Computed values

Task: estimate the PBEsol+SOC result for Co$_2$NiAl$_2$ (R3m, #160).
Answer: magnetic moment 0.40 μ_B/atom

Task: estimate the hybrid DFT (HSE06) result for NiGaO$_3$ (P6$_3$/mmc, #194) (-1% biaxial strain in the (11-20) plane).
Answer: magnetic moment 0.20 μ_B/atom